DFT results

r²SCAN + spin-orbit coupling run on rhombohedral Co2Ni3Pd [R-3m, #166] finished: μ_orb of Pd (spins ∥ c) = 0.026 Bohr magnetons, orbital contribution to the Pd magnetic moment with spins oriented along the a axis = 0.023 Bohr magnetons